Calculated properties

formula & symmetry & case & method & result \\
\hline
Mo$_{3}$Al$_{8}$ & #12 & neutral Mo vacancy (12-fold site), 33-atom host supercell, Al-rich regime & r2SCAN+D3(BJ)-ATM & defect formation enthalpy ΔH$_{f}$ 1.07 eV \\
ordered WGe$_{0.5}$Si$_{1.5}$ & #74 & - & PBE & V/N 14.1 Å³ per atom \\
Fe$_{2}$NiAl$_{3}$ & #164 & - & PBEsol & V/N 11.5 Å³ per atom \\
ordered Na$_{0.5}$Li$_{0.5}$GeSiN$_{3}$ & #8 & C incorporated on the N sublattice (next to 2 Ge), 8.33% C doping & PBEsol & total magnetization of the cell 1 μB; largest local magnetic moment (spin contribution) 0.233 μB \\